Computed values

r²SCAN gives Mg8Pt in I4/mmm a Pt 5d orbital occupancy per atom of 9.5 and an EF-referenced center of mass of the occupied Pt 5d partial DOS of -3.29 eV.